First-principles data

Compound, Case, Method, Remark, Result
amorphous Si3N4 surface with 4.3 NH2 and 4.3 NH groups per nm², "N atom (bonded to 2 C and Hf, and to Si of the surface) of intact adsorbed Hf(NMe2)4, coverage 0.86 per nm²", r²SCAN on r²SCAN+rVV10 geometries, "one small patch, and a learned potential made the glass; the surface is metastable, as it has a lower form; a bond of the surface opens", "ground-state partial charge on N from Bader analysis -1.52 e; N Bader charge (core-hole state, incl. hole charge) -1.33 e; Bader electrons gained by the adsorbate upon core-hole creation (overestimates the charge transfer) 0.16"
wurtzite AlN, "P substituting for Al (PAl), charge +2, atom: N with 1 P at 1.69 Å and 3 Al at 2.01 Å, 1.7 Å from the defect", r2SCAN meta-GGA, -, ground-state q_Bader(N) -2.27 e; change in N Bader charge relative to the perfect crystal 0.13 e